| Crystal | Space group | System | Method | Remark | Result |
|---|---|---|---|---|---|
| baddeleyite-type hafnium oxide | - | B$_{i}$, total magnetization (μB): 1 for q = -2, 0 for q = -3, metastable minimum for q = -3 | HSE06 + one-dimensional multiphonon theory | one charge is never the lowest (negative U); such values missed their lab check badly, and real capture can be far faster | direct nonradiative multiphonon electron capture cross section at T = 300 K, initial charge state -2 6.9e-19 cm²; direct nonradiative multiphonon electron capture cross section at T = 150 K, initial charge state -2 5.8e-20 cm²; direct nonradiative multiphonon electron capture cross section at T = 450 K, initial charge state -2 2e-18 cm²; electron capture coefficient C$_n$ at 300 K by direct multiphonon capture, initial charge state -2 6.5e-12 cm³/s; activation energy of the electron capture cross-section near 300 K, charge state -2 0.08 eV |
| 4H-silicon carbide | - | B$_{i}$, net spin moment: 1 μB for charge 0, 0 μB for charge -1 | r²SCAN + one-dimensional multiphonon theory with HSE06 coupling | one charge is never the lowest (negative U); such values missed their lab check badly, and real capture can be far faster | direct nonradiative multiphonon electron capture cross section at T = 300 K, initial charge state 0 6.8e-15 cm² |
| wurtzite gallium nitride | P6$_3$mc | Rh$_{Ga}$, net spin moment: 2 μB for charge 0, 3 μB for charge -1 | r²SCAN + one-dimensional multiphonon theory with HSE06 coupling | from an extrapolated curve; other routes probably dominate; depends on where the coupling is taken; such values missed their lab check badly, and real capture can be far faster | direct non-radiative multiphonon capture cross-section for holes at 300 K, defect initially in charge state -1 1.4e-19 cm² |
| beta-Si3N4 | P63/m | interstitial Si, net spin 0 μB at charge 0 and 1 μB at charge -1 | HSE06 + one-dimensional multiphonon theory | the spin is unsure; a lower electronic state was found; one vibration describes it poorly; from an extrapolated curve; near or past the s-wave limit, so it only shows fast capture; depends on where the coupling is taken; such values missed their lab check badly, and real capture can be far faster | direct nonradiative multiphonon electron capture cross section at T = 300 K, initial charge state 0 3.3e-13 cm²; direct nonradiative multiphonon electron capture cross section at T = 150 K, initial charge state 0 4.4e-13 cm²; direct nonradiative multiphonon electron capture cross section at T = 450 K, initial charge state 0 2.8e-13 cm²; electron capture coefficient C$_n$ at 300 K by direct multiphonon capture, initial charge state 0 4.6e-06 cm³/s; activation energy of the electron capture cross-section near 300 K, charge state 0 -0.01 eV |